Computed values

According to GGA-PBE, a N atom occupying a Si lattice site in Ge2 Si1 Sn3 [P3m1, no. 156] (1 in 4) has an a of 4.294 Å, a cell parameter along the c axis of 10.62 Å, a mean dopant–neighbour distance over the 4 closest atoms of 2.273 Å and a per-atom volume change ΔV/V_0 of -3.907 %.
According to r²SCAN, HfNb3Al2C2 [P3m1] has an a of 3.132 Å and a cell parameter along the c axis of 14.07 Å.
At the GGA-PBEsol level, AuNiO2 [P63/mmc] shows an a of 2.924 Å and a cell parameter along the c axis of 12.05 Å.
According to GGA-PBEsol, Co1 Fe1 Ni1 [C2/m, no. 12] has an a of 12.83 Å, a lattice parameter b of 2.485 Å, a cell parameter along the c axis of 4.292 Å, a density ρ of 8.923 g cm⁻³, a mean nearest-neighbour (NN) spacing of 2.452 Å and a β (conventional cell) of 109.3 degrees.
According to GGA-PBEsol, Zn at a substitutional site in bcc iron [Im-3m, no. 229] (1 in 32) has an a of 2.791 Å, a mean dopant–neighbour distance over the 8 closest atoms of 2.458 Å and a per-atom volume change ΔV/V_0 of 0.489 %.
At the GGA-PBEsol level, Hf2Ti2NbN5 [Imm2] shows an a of 3.087 Å, a lattice parameter b of 4.380 Å, a cell parameter along the c axis of 15.47 Å, a density ρ of 9.775 g cm⁻³, a mean nearest-neighbour (NN) spacing of 2.165 Å and a minimum atomic pair distance r_min of 2.130 Å.
At the GGA-PBEsol level, Ca substituting for K (next to 6 Cl) in K4Cl3Br [R-3m] (under +1% of biaxial strain in the (0001) plane ({111} on the underlying cubic axes), 1 in 16) shows an a of 4.511 Å, a cell parameter along the c axis of 43.64 Å, a mean dopant–neighbour distance over the 6 closest atoms of 2.785 Å and a per-atom volume change ΔV/V_0 of 0.647 %.
At the GGA-PBEsol level, O substituting for N in TaWCN [Pmm2] (under -2% of biaxial strain in the (001) plane (on the ordered crystal's own axes), 12.5% O) shows an a of 2.791 Å, a lattice parameter b of 2.862 Å, a cell parameter along the c axis of 5.106 Å, a mean dopant–neighbour distance over the 6 closest atoms of 2.203 Å and a per-atom volume change ΔV/V_0 of -0.008 %.
According to rVV10, Cu1 O2 Sn1 [P4mm, no. 99] has an a of 3.865 Å, a cell parameter along the c axis of 4.326 Å, a density ρ of 5.503 g cm⁻³, a mean nearest-neighbour (NN) spacing of 2.046 Å and a mean interlayer distance of 4.326 Å.
According to GGA-PBEsol, a P atom occupying a B lattice site (10-fold site) in B3 Fe2 Ni2 [C2/c, no. 15] (8.33% P) has an a of 6.428 Å, a lattice parameter b of 4.810 Å, a cell parameter along the c axis of 7.848 Å, a mean dopant–neighbour distance over the 10 closest atoms of 2.241 Å and a per-atom volume change ΔV/V_0 of 2.428 %.
According to r²SCAN, a Ga atom occupying a Hf lattice site in Hf1 O4 Sn1 [Cmmm, no. 65] (1 in 4) has an a of 6.734 Å, a lattice parameter b of 6.789 Å, a cell parameter along the c axis of 3.173 Å, a mean dopant–neighbour distance over the 6 closest atoms of 2.017 Å and a per-atom volume change ΔV/V_0 of -1.724 %.
At the GGA-PBEsol level, S substituting for N in CdZrN2 [R-3m] (1 in 14) shows an a of 3.332 Å, a cell parameter along the c axis of 16.49 Å, a mean dopant–neighbour distance over the 6 closest atoms of 2.594 Å and a per-atom volume change ΔV/V_0 of 4.144 %.
According to GGA-PBEsol, W substituting for Ta in ZrTaC2 [R-3m] (6.25% W) has an a of 3.207 Å, a cell parameter along the c axis of 15.79 Å, a mean dopant–neighbour distance over the 6 closest atoms of 2.229 Å and a per-atom volume change ΔV/V_0 of -0.231 %.
At the GGA-PBEsol level, Si3C [P-4m2] (under +1.2% of biaxial strain in the (001) plane) shows an a of 3.454 Å and a cell parameter along the c axis of 4.970 Å.
Experimentally, CuAlS2 (I-42d) has a = 5.31, c = 10.42 Å (chalcopyrite). At the GGA-PBE level, chalcopyrite CuAlS2 [I-42d] shows an a of 5.338 Å and a cell parameter along the c axis of 10.55 Å.
At the GGA-PBE level, a Si atom occupying an As lattice site in As2 Cu4 K1 [R-3m, no. 166] (1 in 8) shows an a of 4.121 Å, a cell parameter along the c axis of 26.33 Å, a mean dopant–neighbour distance over the 7 closest atoms of 2.499 Å and a per-atom volume change ΔV/V_0 of -0.234 %.